Simulation summary

At the r²SCAN + SOC level, Mn$_2$P$_3$ in C2/m, No. 12 shows a magnetocrystalline anisotropy K of 0.22 MJ/m³ and a magneto-crystalline anisotropy energy E$_{MCA}$ of 0.046 meV per magnetic atom.

At the r²SCAN + SOC level, MoFe$_4$ in I4/mmm, No. 139 shows a magnetocrystalline anisotropy K of -0.094 MJ/m³ and a magneto-crystalline anisotropy energy E$_{MCA}$ of -0.0091 meV per magnetic atom.